Computed values

We ran DFT (r2SCAN) on EuTmCuS₃ (space group Cmcm) (remark: elastically unstable) and found that its elastic stiffness C11 is 152 GPa, its elastic stiffness C12 is 41.4 GPa, its elastic stiffness C13 is 28.1 GPa, its elastic stiffness C22 is 99.0 GPa, its elastic stiffness C23 is 34.2 GPa and its elastic stiffness C33 is 122 GPa.
When C8H16N6S2 (space group C2/c) is calculated with r²SCAN+rVV10, the elastic stiffness C11 is 22.9 GPa, the elastic stiffness C12 is 8.6 GPa, the elastic stiffness C13 is 5.3 GPa, the elastic stiffness C22 is 18.3 GPa, the elastic stiffness C23 is 5.7 GPa and the elastic stiffness C33 is 16.7 GPa.
We ran DFT (r2SCAN) on Ca2GaSbO6 (space group P21/c) and found that its elastic stiffness C46 is 6.2 GPa.
We ran DFT (r2SCAN) on Mg4NiGa3 (space group Pmm2) and found that its elastic stiffness C44 is 60.1 GPa, its elastic stiffness C55 is 19.4 GPa and its elastic stiffness C66 is 37.5 GPa.
When La6Ir3Au2 (space group C2/m) is calculated with DFT (r2SCAN), the elastic stiffness C44 is 23.6 GPa, the elastic stiffness C55 is 24.7 GPa, the elastic stiffness C66 is 24.2 GPa, the elastic stiffness C15 is -6.9 GPa, the elastic stiffness C25 is 7.7 GPa and the elastic stiffness C35 is -0.6 GPa.
We ran r²SCAN+U on BaMn(AsO₄)₂ (space group C2/m) and found that its elastic stiffness C46 is -11.0 GPa.
When LaScP2 (space group R-3m) is calculated with DFT (r2SCAN), the elastic stiffness C11 is 151 GPa, the elastic stiffness C12 is 47.4 GPa, the elastic stiffness C13 is 57.5 GPa, the elastic stiffness C33 is 147 GPa, the elastic stiffness C44 is 64.6 GPa and the elastic stiffness C14 is 15.4 GPa.
We ran DFT (r2SCAN) on MgPdF₄ (space group Cmmm) and found that its elastic stiffness C11 is 212 GPa, its elastic stiffness C12 is 21.9 GPa, its elastic stiffness C13 is 54.1 GPa, its elastic stiffness C22 is 196 GPa, its elastic stiffness C23 is 101 GPa and its elastic stiffness C33 is 168 GPa.